Computed values

Calculations on trigonal N6 Nb1 V2 Zr3 (P3m1, no. 156) with vdW-DF3-opt1 yield a density of states within about 0.4 eV of the Fermi energy of 0.597 states/eV per atom.